Simulation summary

[PBEsol ΔSCF on r2SCAN+rVV10 geometries] bare monoclinic HfO2(001), F atom (bonded to B) of intact adsorbed BF3, coverage 0.95 per nm² (remark: not checked against measurements; the surface is metastable, as it has a lower form; partly dissociated, with a bond stretched by over 18%; at best metastable, as a reacted form is lower; a bond of the surface opens): F 1s core-level shift (CLS) from the line of F bound to B in gas-phase BF3 = -2.75 eV
[HSE06 ΔSCF on r2SCAN geometries] alpha-aluminum oxide, Ca_Al–F_O, charge -2, atom: F with 2 Al at 1.79 to 2.02 Å, 1 Ca at 2.18 Å and 4 O at 2.19 to 2.33 Å, part of the defect (remark: such values missed their lab check, which had only other elements): F 1s XPS chemical shift vs. F on the O site (q = +1) = -4.28 eV
[PBEsol ΔSCF on r2SCAN+rVV10 geometries] pristine hexagonal La2O3(0001), F atom (bonded to 3 La of the surface) of reacted SF6 (split into F4S (on La) and 2 × F (on La)), adsorbed at a surface density of 0.83 × 10¹⁴ per cm² (remark: not checked against measurements; other products may be lower; a little less sure, as it converged slowly): F 1s core-level shift (CLS) from the line of F bound to S in gas-phase SF6 = -6.60 eV